First-principles data

Ce$_{2}$Ir$_{2}$O$_{7}$ in No. 227 | a learned potential, quasi-harmonic to first order, on a structure that the potential relaxed and DFT didn't | axial thermal expansivity (1/c)(dc/dT) at 300 K from an ML potential: 9.2 ×10⁻⁶ K⁻¹
h-InMnO$_{3}$ in No. 185 | a learned potential, quasi-harmonic to first order, on a structure that the potential relaxed and DFT didn't | axial thermal expansivity (1/c)(dc/dT) at 300 K from an ML potential: 9.1 ×10⁻⁶ K⁻¹
La2SmNb3O12 in I41/amd | a learned potential, quasi-harmonic to first order, on a structure that the potential relaxed and DFT didn't | axial thermal expansivity (1/c)(dc/dT) at 300 K from an ML potential: 8.8 ×10⁻⁶ K⁻¹
CdF$_{6}$Mg$_{2}$ in No. 162 | a learned potential, quasi-harmonic to first order, on a structure that the potential relaxed and DFT didn't | axial thermal expansivity (1/c)(dc/dT) at 300 K from an ML potential: 7.8 ×10⁻⁶ K⁻¹
Fe$_{2}$O$_{12}$Te$_{4}$Zn in No. 122 | a learned potential, quasi-harmonic to first order, on a structure that the potential relaxed and DFT didn't | axial thermal expansivity (1/c)(dc/dT) at 300 K from an ML potential: 16.7 ×10⁻⁶ K⁻¹
Mg$_{2}$N$_{5}$NbTi$_{2}$ in No. 88 | a learned potential, quasi-harmonic to first order, on a structure that the potential relaxed and DFT didn't | axial thermal expansivity (1/c)(dc/dT) at 300 K from an ML potential: 9.6 ×10⁻⁶ K⁻¹
In$_{5}$NaS$_{3}$Se$_{5}$ in No. 160 | a learned potential, quasi-harmonic to first order, on a structure that the potential relaxed and DFT didn't | axial thermal expansivity (1/c)(dc/dT) at 300 K from an ML potential: 7.7 ×10⁻⁶ K⁻¹